Computed values

DFT-PBEsol gives Ti2Fe2Rh2SiAl (P-4m2) a magnetization M of 0.12 μB/atom.